DFT results

Sb in Im-3m
functional: vdW-DF
remark: doubtful
energy relative to the R-3m structure: 253.0 meV/atom

Mg<sub>3</sub>ZnO<sub>4</sub> (magnesium zinc oxide) in Pm-3m
functional: DFT-PBE
remark: doubtful: it includes the strain energy of another functional's geometry
energy relative to the R-3m structure: -4.64 meV/atom

SnGe in P63/mmc
functional: AM05+SOC
remark: doubtful: it includes the strain energy of another functional's geometry
energy relative to the R-3m structure: 58.59 meV/atom

CdCl2 in Fm-3m
functional: PET-MAD-S 1.6+D3(BJ) (machine-learned potential)
energy relative to the R-3m structure: 214.8 meV/atom

HfTaO4 in Cmmm
functional: DFT (LDA)
remark: doubtful: it includes the strain energy of another functional's geometry
energy relative to the R-3m structure: -54.05 meV/atom